First-principles data

hexagonal Ba3NP [P6_3/mmc] by PET-OMAD-S+D3(BJ) (machine-learned potential) (remark: without LO-TO splitting) => highest Γ-point phonon frequency 506 cm⁻¹
rhombohedral niobium vanadium carbide Nb2V2C3 [R3m] by GGA-PBEsol => electron-phonon resistivity at 300 K 62 micro-ohm cm